First-principles data

With r²SCAN, we obtain for NiPtBe2 (space group P4/mmm) a formation energy of -0.61 eV/atom.
Calculations on AgCuWS4 (space group I222) with r²SCAN yield a formation energy of -0.47 eV/atom.
With HSE06, we obtain for Cu2ZnSiTe4 (space group Pmn21) a formation energy of -0.31 eV/atom.
Calculations on Sc6InSe2S7 (space group C2/m) with r²SCAN yield a formation energy of -1.94 eV/atom.
Calculations on Zr9Be8PbSi8Bi (space group P3m1) with r²SCAN yield a formation energy of -0.70 eV/atom.
With r²SCAN, we obtain for TiPt5Si (space group P4/mmm) a formation energy of -0.90 eV/atom.
Calculations on DyY3S6 (space group P2_1/m) with r²SCAN+rVV10 yield a formation energy of -2.42 eV/atom.
Calculations on ReN (space group Pm-3m) with r²SCAN yield a formation energy of -0.05 eV/atom.
Calculations on Ba5O4F2 (space group P-3m1) with r²SCAN+rVV10 yield a formation energy of -3.18 eV/atom.
With HSE06+D3, we obtain for NaLiCdSnS4 (space group Pc) a formation energy of -0.95 eV/atom.
Calculations on Ba3VSe5 (space group Pnma) with r²SCAN+rVV10 yield a formation energy of -1.89 eV/atom.
Calculations on Fe2Au (space group I4/mmm) with r²SCAN yield a formation energy of 0.05 eV/atom.